Relaxed structures from a DFT study of P on Ga's site at the Ga core of the 30° Shockley partial in GaAs (F-43m)

They can include metastable forms and reference structures, such as a clean host or a free molecule. Learned potentials proposed many of the starting structures, and made any amorphous part.

The defect in the dipole's cell (As288Ga287P), relaxed in r2SCAN:
576
Lattice="21.4436 -19.6645 0.9696 20.3312 19.6645 -0.8532 0 0 16.0337" pbc="T T T"
As 12.493 9.413 -0.356
Ga 28.73 10.2 -0.279
As 17.193 6.135 -0.176
Ga 26.471 6.918 -0.174
As 19.487 9.395 -0.157
As 26.431 9.372 -0.195
Ga 14.828 10.223 -0.228
As 14.853 12.684 -0.203
As 21.909 2.851 -0.055
Ga 17.254 3.684 -0.109
Ga 24.218 3.663 -0.066
As 24.158 6.117 -0.132
Ga 19.514 6.942 -0.14
Ga 21.804 10.205 -0.149
As 21.805 12.66 -0.119
Ga 17.187 13.489 -0.13
Ga 24.115 13.473 -0.147
As 24.138 15.927 -0.076
As 17.253 15.944 -0.049
Ga 19.585 16.777 -0.022
As 12.966 -0.458 0.142
Ga 15.21 0.414 0.056
Ga 22.019 0.399 0.057
Ga 26.862 -2.85 0.246
Ga 12.985 -2.92 0.286
As 29.296 -6.93 0.405
As 31.639 -3.569 0.403
Ga 10.729 -6.312 0.467
Ga 31.622 -6.054 0.501
As 10.756 -3.902 0.474
As 8.396 -7.027 0.599
Ga 6.101 -2.906 0.719
Ga 33.999 -2.795 0.853
As 6.141 -0.431 0.859
Ga 3.904 0.441 0.963
As 41.23 -0.424 1.092
Ga 38.942 0.414 1.148
As 4.223 2.884 1.197
As 34.159 -0.344 1.255
Ga 6.583 3.688 1.265
Ga 34.669 3.758 1.406
As 6.64 6.146 1.368
As 34.577 6.195 1.5
As 32.401 3.036 1.61
Ga 8.983 6.934 1.559
Ga 11.328 10.263 1.621
As 11.424 2.809 1.684
As 13.687 6.133 1.726
Ga 29.925 6.959 1.678
As 29.904 9.405 1.705
As 9.582 -0.627 1.764
Ga 13.738 3.676 1.802
As 27.637 6.103 1.827
Ga 16.015 6.949 1.812
As 15.999 9.406 1.789
Ga 18.325 10.214 1.844
Ga 25.27 10.194 1.812
As 25.263 12.646 1.838
As 18.422 2.857 1.918
As 25.379 2.85 1.944
Ga 20.734 3.669 1.932
As 20.676 6.122 1.873
Ga 22.991 6.931 1.867
As 22.96 9.385 1.851
As 18.339 12.671 1.877
Ga 20.66 13.486 1.895
As 30.023 -0.367 1.977
Ga 25.511 0.399 2.029
Ga 27.692 3.638 1.967
As 20.711 15.942 1.975
Ga 23.027 16.772 1.957
As 16.271 -0.416 2.117
As 23.21 -0.422 2.058
Ga 11.763 0.395 2.076
Ga 18.569 0.408 2.075
As 18.751 -16.786 2.182
Ga 21.059 -15.956 2.16
As 21.119 -13.5 2.24
As 21.039 -3.684 2.193
Ga 16.406 -2.868 2.217
Ga 23.351 -2.872 2.199
Ga 16.537 -12.652 2.288
Ga 23.437 -12.681 2.255
As 16.52 -10.207 2.322
As 23.457 -10.225 2.286
Ga 18.826 -9.397 2.282
Ga 25.781 -9.409 2.332
As 25.772 -6.952 2.309
As 18.793 -6.947 2.271
Ga 14.156 -6.16 2.348
Ga 21.104 -6.135 2.257
As 14.114 -3.706 2.305
As 28.053 -3.666 2.295
Ga 30.371 -2.787 2.328
Ga 32.167 0.694 2.337
Ga 28.097 -6.123 2.381
Ga 9.556 -3.017 2.406
As 30.451 -10.253 2.487
Ga 11.882 -9.447 2.457
As 11.862 -7.004 2.491
As 32.792 -6.924 2.539
Ga 7.235 -6.212 2.614
As 7.251 -3.766 2.668
Ga 7.495 0.412 2.745
Ga 35.133 -6.135 2.759
As 35.186 -3.674 2.841
Ga 37.546 -2.886 2.932
As 2.836 -0.427 2.972
Ga 0.553 0.421 3.03
As 37.79 -0.432 3.134
Ga 35.508 0.377 3.222
As 7.797 2.826 3.257
As 35.665 2.864 3.421
P 31.053 3.87 3.5
Ga 33.462 6.998 3.537
Ga 10.169 3.588 3.61
As 10.165 6.074 3.596
As 31.14 6.25 3.686
Ga 12.492 6.936 3.704
As 12.494 9.411 3.653
Ga 28.734 10.209 3.716
As 14.92 2.854 3.85
As 17.186 6.127 3.833
Ga 26.463 6.938 3.819
As 26.429 9.39 3.806
Ga 14.826 10.227 3.78
As 14.845 12.691 3.806
As 21.896 2.851 3.948
Ga 17.245 3.672 3.903
Ga 24.196 3.664 3.931
As 24.155 6.119 3.87
Ga 19.509 6.937 3.869
As 19.488 9.393 3.851
Ga 21.806 10.207 3.858
As 21.816 12.664 3.887
Ga 17.178 13.492 3.882
Ga 24.13 13.482 3.859
As 24.182 15.942 3.929
Ga 28.854 0.375 4.02
As 28.694 2.814 4.035
As 17.233 15.949 3.97
Ga 19.563 16.775 3.992
As 26.59 -0.456 4.077
As 19.758 -0.418 4.071
Ga 15.051 0.409 4.09
Ga 22.051 0.4 4.054
As 22.192 -16.782 4.163
Ga 17.62 -15.956 4.213
Ga 24.519 -15.952 4.179
As 17.575 -3.687 4.218
As 24.513 -3.71 4.228
Ga 19.876 -2.868 4.189
As 12.728 -0.439 4.199
As 17.658 -13.499 4.282
As 24.591 -13.496 4.264
Ga 19.966 -12.68 4.254
Ga 26.921 -12.682 4.331
As 19.971 -10.226 4.286
Ga 15.364 -9.402 4.338
Ga 22.286 -9.414 4.287
As 15.333 -6.957 4.336
As 22.261 -6.963 4.271
Ga 24.579 -6.156 4.298
Ga 17.635 -6.137 4.277
Ga 12.937 -2.888 4.298
Ga 26.827 -2.887 4.267
As 13.066 -10.236 4.423
As 26.954 -10.22 4.352
As 29.299 -6.926 4.413
As 31.654 -3.57 4.402
Ga 29.287 -9.4 4.463
Ga 10.67 -6.151 4.484
Ga 31.628 -6.055 4.504
As 10.636 -3.671 4.498
As 8.385 -7.006 4.602
Ga 6.171 -2.908 4.72
Ga 34.026 -2.816 4.847
As 6.418 -0.443 4.816
Ga 32.212 0.675 4.804
Ga 4.093 0.414 4.934
As 41.153 -0.424 5.121
Ga 38.866 0.418 5.19
As 4.253 2.872 5.196
As 34.349 -0.386 5.253
Ga 6.6 3.677 5.258
Ga 34.49 3.783 5.388
As 6.651 6.139 5.364
As 32.151 3.064 5.465
As 34.562 6.21 5.538
Ga 8.989 6.934 5.56
Ga 11.329 10.263 5.628
As 11.384 2.785 5.715
As 13.676 6.116 5.739
Ga 29.89 6.949 5.712
As 29.89 9.399 5.696
Ga 13.72 3.652 5.82
As 27.593 6.107 5.82
Ga 16.008 6.939 5.821
As 15.996 9.399 5.794
Ga 25.267 10.19 5.821
As 18.425 2.856 5.926
Ga 27.511 3.647 5.928
Ga 20.734 3.669 5.944
As 20.676 6.121 5.881
Ga 22.989 6.929 5.874
As 22.957 9.382 5.859
Ga 18.324 10.209 5.851
As 25.256 12.641 5.852
As 18.342 12.666 5.88
Ga 20.663 13.485 5.898
Ga 23.034 16.778 5.949
As 30.236 -0.336 5.958
Ga 18.585 0.406 6.048
As 25.248 2.837 5.988
As 20.718 15.942 5.972
As 16.295 -0.423 6.064
As 23.169 -0.436 6.09
Ga 25.455 0.39 6.065
As 18.731 -16.785 6.208
Ga 21.045 -15.954 6.179
As 21.029 -3.693 6.21
Ga 16.405 -2.876 6.211
Ga 23.338 -2.882 6.212
As 21.111 -13.499 6.253
Ga 16.533 -12.657 6.306
Ga 23.43 -12.675 6.267
As 16.511 -10.211 6.338
As 23.455 -10.22 6.296
Ga 18.818 -9.403 6.296
Ga 25.782 -9.404 6.345
As 18.786 -6.953 6.286
As 25.778 -6.946 6.318
Ga 14.157 -6.168 6.342
Ga 21.097 -6.143 6.27
As 14.114 -3.715 6.284
As 28.076 -3.655 6.298
Ga 30.404 -2.771 6.328
Ga 11.623 0.383 6.272
Ga 11.873 -9.463 6.428
As 11.862 -7.019 6.431
Ga 28.107 -6.116 6.391
As 30.453 -10.254 6.492
As 32.789 -6.924 6.548
Ga 7.228 -6.224 6.632
Ga 9.523 -3.015 6.622
As 7.226 -3.782 6.713
Ga 35.127 -6.133 6.772
As 35.17 -3.671 6.867
As 2.873 -0.419 6.91
Ga 7.352 0.432 6.945
Ga 37.523 -2.87 6.951
Ga 0.583 0.42 6.984
As 37.697 -0.409 7.187
As 9.516 -0.621 7.253
Ga 35.399 0.453 7.314
As 7.762 2.852 7.284
As 35.549 2.913 7.413
Ga 10.149 3.606 7.632
Ga 31.022 3.757 7.606
As 10.156 6.085 7.607
Ga 33.379 6.999 7.558
As 31.072 6.193 7.683
Ga 12.489 6.939 7.712
As 12.494 9.413 7.66
Ga 28.723 10.201 7.718
As 17.192 6.135 7.842
Ga 26.447 6.931 7.828
As 26.421 9.381 7.817
Ga 14.829 10.223 7.785
As 14.853 12.685 7.808
Ga 28.986 0.446 7.927
As 14.942 2.853 7.858
As 28.771 2.887 7.876
Ga 17.253 3.683 7.911
As 24.138 6.118 7.887
Ga 19.513 6.941 7.879
As 19.487 9.394 7.86
Ga 21.804 10.204 7.867
As 21.805 12.659 7.897
Ga 17.186 13.492 7.884
Ga 24.115 13.472 7.869
As 24.139 15.927 7.94
As 26.687 -0.41 8.046
As 21.855 2.844 7.984
Ga 24.143 3.666 7.981
As 17.25 15.948 7.964
Ga 19.582 16.779 7.993
As 19.708 -0.421 8.092
Ga 15.21 0.414 8.074
Ga 22.008 0.393 8.078
As 22.201 -16.785 8.162
Ga 17.55 -15.957 8.208
Ga 24.529 -15.956 8.177
As 17.553 -3.689 8.231
As 24.537 -3.686 8.232
Ga 19.857 -2.871 8.2
As 12.966 -0.459 8.159
As 17.647 -13.501 8.299
As 24.594 -13.5 8.264
Ga 19.959 -12.682 8.267
Ga 26.927 -12.694 8.333
As 19.972 -10.226 8.295
Ga 22.288 -9.409 8.297
As 15.31 -6.962 8.348
As 22.272 -6.955 8.28
Ga 17.617 -6.142 8.288
Ga 24.592 -6.139 8.305
Ga 12.984 -2.921 8.303
Ga 26.857 -2.857 8.262
As 13.029 -10.22 8.437
As 26.955 -10.23 8.358
Ga 15.34 -9.412 8.352
As 29.295 -6.935 8.423
As 31.641 -3.582 8.417
Ga 29.286 -9.408 8.47
Ga 10.729 -6.315 8.48
Ga 31.622 -6.063 8.516
As 10.756 -3.905 8.49
As 8.394 -7.026 8.607
Ga 6.102 -2.907 8.735
Ga 33.999 -2.804 8.873
As 6.142 -0.432 8.874
Ga 3.906 0.44 8.978
As 41.222 -0.422 9.107
Ga 38.931 0.414 9.162
As 4.231 2.882 9.211
As 34.161 -0.362 9.281
Ga 6.589 3.686 9.28
As 6.642 6.144 9.384
Ga 34.471 3.746 9.478
As 34.529 6.187 9.538
As 32.169 2.985 9.615
Ga 8.985 6.933 9.575
Ga 11.329 10.259 9.638
As 11.424 2.809 9.701
As 13.687 6.134 9.743
Ga 29.899 6.995 9.7
As 29.89 9.432 9.709
As 9.582 -0.628 9.779
Ga 13.738 3.677 9.82
As 27.615 6.132 9.825
Ga 16.015 6.95 9.83
As 15.999 9.407 9.805
Ga 25.269 10.196 9.831
As 18.408 2.856 9.948
Ga 27.667 3.678 9.915
As 20.673 6.123 9.895
Ga 22.987 6.936 9.889
As 22.958 9.388 9.871
Ga 18.325 10.215 9.861
As 25.263 12.648 9.855
As 18.339 12.671 9.891
Ga 20.66 13.486 9.911
As 30.034 -0.408 9.98
Ga 25.512 0.403 10.042
As 25.367 2.856 9.957
Ga 20.714 3.67 9.974
As 20.711 15.942 9.989
Ga 23.028 16.77 9.973
As 16.268 -0.417 10.136
As 23.211 -0.421 10.077
Ga 11.763 0.394 10.092
Ga 18.565 0.407 10.097
As 18.714 -16.785 10.188
Ga 21.034 -15.958 10.171
As 21.039 -3.686 10.211
Ga 16.404 -2.87 10.236
Ga 23.352 -2.871 10.215
As 21.113 -13.503 10.259
Ga 16.501 -12.669 10.315
Ga 23.433 -12.685 10.273
As 16.504 -10.22 10.343
As 23.453 -10.228 10.303
Ga 18.813 -9.406 10.301
Ga 25.777 -9.413 10.35
As 18.789 -6.954 10.288
As 25.768 -6.957 10.326
Ga 21.101 -6.138 10.274
As 14.112 -3.707 10.323
As 28.049 -3.678 10.309
Ga 30.37 -2.82 10.344
Ga 14.154 -6.161 10.366
Ga 28.093 -6.133 10.4
Ga 9.556 -3.018 10.422
Ga 32.165 0.658 10.376
As 30.452 -10.255 10.504
Ga 11.875 -9.444 10.478
As 11.86 -7.003 10.508
As 32.793 -6.929 10.556
Ga 7.236 -6.213 10.628
As 7.252 -3.767 10.683
Ga 35.135 -6.146 10.773
Ga 7.496 0.409 10.762
As 35.192 -3.689 10.854
Ga 37.547 -2.888 10.948
As 2.836 -0.429 10.987
Ga 0.553 0.419 11.042
As 37.791 -0.434 11.151
Ga 35.508 0.369 11.241
As 7.798 2.824 11.274
As 35.611 2.859 11.431
Ga 10.169 3.587 11.628
As 10.165 6.073 11.613
Ga 33.382 6.988 11.564
Ga 31.082 3.834 11.67
As 31.056 6.251 11.691
Ga 12.492 6.936 11.721
As 12.494 9.411 11.671
Ga 28.736 10.218 11.737
Ga 26.463 6.943 11.839
As 26.432 9.394 11.825
Ga 14.826 10.225 11.798
As 14.846 12.688 11.824
As 14.914 2.855 11.871
As 28.839 2.86 11.899
Ga 17.236 3.674 11.929
As 17.185 6.129 11.853
As 24.158 6.122 11.89
Ga 19.509 6.941 11.89
As 19.488 9.396 11.869
Ga 21.806 10.209 11.878
As 21.817 12.666 11.905
Ga 17.18 13.489 11.898
Ga 24.132 13.481 11.878
As 24.182 15.941 11.946
Ga 28.91 0.379 12.009
As 21.915 2.855 11.974
Ga 24.223 3.668 11.962
As 17.237 15.944 11.984
Ga 19.566 16.773 12.008
As 19.761 -0.417 12.089
As 26.623 -0.421 12.088
Ga 15.049 0.41 12.109
Ga 22.055 0.404 12.072
As 22.197 -16.784 12.16
Ga 17.577 -15.963 12.218
Ga 24.523 -15.953 12.186
As 17.575 -3.69 12.236
As 24.529 -3.691 12.243
Ga 19.876 -2.868 12.206
As 12.726 -0.438 12.216
As 17.646 -13.504 12.299
As 24.593 -13.498 12.278
Ga 19.956 -12.682 12.27
Ga 26.923 -12.683 12.346
As 19.969 -10.226 12.302
Ga 22.286 -9.409 12.303
As 22.267 -6.955 12.288
Ga 17.631 -6.142 12.294
Ga 24.587 -6.143 12.315
Ga 12.937 -2.887 12.316
Ga 26.847 -2.864 12.279
As 13.052 -10.242 12.446
As 26.955 -10.221 12.368
Ga 15.352 -9.412 12.36
As 15.328 -6.965 12.353
As 29.3 -6.929 12.43
As 31.659 -3.578 12.421
Ga 29.288 -9.403 12.479
Ga 10.67 -6.147 12.501
Ga 31.629 -6.061 12.521
As 10.635 -3.667 12.515
As 8.384 -7 12.621
Ga 6.171 -2.911 12.737
As 6.418 -0.445 12.832
Ga 34.042 -2.843 12.864
Ga 32.258 0.656 12.865
Ga 4.093 0.413 12.95
As 41.161 -0.428 13.136
Ga 38.875 0.413 13.203
As 4.252 2.871 13.209
As 34.382 -0.428 13.272
Ga 6.599 3.677 13.273
As 6.651 6.139 13.38
Ga 34.522 3.757 13.463
As 34.546 6.195 13.543
As 32.238 2.982 13.634
Ga 8.989 6.933 13.576
Ga 11.328 10.264 13.647
As 11.38 2.785 13.734
Ga 29.909 6.995 13.726
As 29.895 9.432 13.729
Ga 13.714 3.653 13.84
As 13.674 6.117 13.757
As 27.623 6.133 13.837
Ga 16.006 6.941 13.839
As 15.995 9.4 13.813
Ga 25.272 10.187 13.844
As 18.431 2.859 13.943
Ga 27.694 3.679 13.91
As 20.682 6.123 13.9
Ga 22.997 6.931 13.895
As 22.961 9.384 13.878
Ga 18.323 10.21 13.869
As 25.258 12.638 13.872
As 18.342 12.666 13.898
Ga 20.663 13.485 13.916
As 30.248 -0.341 13.974
As 25.389 2.857 13.972
Ga 20.744 3.67 13.963
As 20.719 15.941 13.989
Ga 23.035 16.778 13.967
As 16.297 -0.42 14.08
As 23.189 -0.42 14.103
Ga 18.588 0.41 14.065
Ga 25.48 0.403 14.081
As 18.755 -16.789 14.185
Ga 21.062 -15.954 14.173
As 21.039 -3.685 14.226
Ga 16.408 -2.872 14.227
Ga 23.35 -2.87 14.228
As 21.116 -13.498 14.263
Ga 16.516 -12.663 14.32
Ga 23.432 -12.673 14.28
As 23.458 -10.218 14.31
Ga 18.819 -9.402 14.313
As 18.79 -6.95 14.302
As 25.779 -6.944 14.334
Ga 21.101 -6.137 14.287
As 14.116 -3.71 14.3
As 28.076 -3.652 14.314
Ga 30.402 -2.774 14.341
Ga 11.621 0.383 14.29
As 16.511 -10.215 14.355
Ga 25.783 -9.402 14.359
As 11.866 -7.007 14.449
Ga 14.161 -6.163 14.359
Ga 28.107 -6.114 14.405
As 30.453 -10.255 14.509
Ga 11.88 -9.448 14.451
As 32.789 -6.923 14.569
Ga 9.521 -3.014 14.641
Ga 7.23 -6.226 14.655
As 7.225 -3.784 14.733
Ga 35.13 -6.141 14.794
As 35.177 -3.681 14.891
As 2.875 -0.419 14.927
Ga 37.532 -2.88 14.969
Ga 0.586 0.42 15
Ga 7.35 0.432 14.963
As 37.719 -0.422 15.206
As 9.514 -0.62 15.272
Ga 35.427 0.442 15.324
As 7.757 2.852 15.303
As 35.693 2.895 15.404
As 10.155 6.085 15.625
Ga 33.389 6.997 15.568
Ga 10.144 3.606 15.65
Ga 31.125 3.728 15.7
As 31.088 6.177 15.691
Ga 12.487 6.939 15.73
Ga 28.996 0.451 15.94
As 14.942 2.853 15.874
As 28.845 2.895 15.937
As 19.717 -0.415 16.105
As 26.696 -0.403 16.065
As 22.202 -16.783 16.171
Ga 17.65 -15.953 16.207
Ga 24.529 -15.955 16.19
As 17.558 -3.684 16.245
As 24.542 -3.679 16.25
Ga 19.863 -2.866 16.215
As 17.666 -13.496 16.303
As 24.595 -13.499 16.278
Ga 19.97 -12.675 16.277
Ga 26.927 -12.692 16.348
As 19.981 -10.22 16.309
Ga 22.295 -9.403 16.312
As 22.277 -6.949 16.296
Ga 17.621 -6.137 16.304
Ga 24.596 -6.134 16.322
As 26.956 -10.228 16.374
Ga 15.346 -9.408 16.368
As 15.314 -6.958 16.364
As 13.037 -10.22 16.454
Ga 29.287 -9.405 16.486
